When Ni6As (P63/m) is calculated with DFT-PBE, the shear modulus is 44 GPa and the Young's modulus is 122 GPa. We ran DFT-r2SCAN on RbAu5 (P6/mmm, hexagonal) and found that its shear modulus is 27 GPa and its Young's modulus is 74 GPa. We ran DFT-r2SCAN on SrEuNb2O6 (Imm2) and found that its shear modulus is 67 GPa and its Young's modulus is 179 GPa. We ran DFT-r2SCAN on SrCaAu2Si2 (P-6m2, hexagonal) and found that its shear modulus is 32 GPa and its Young's modulus is 83 GPa.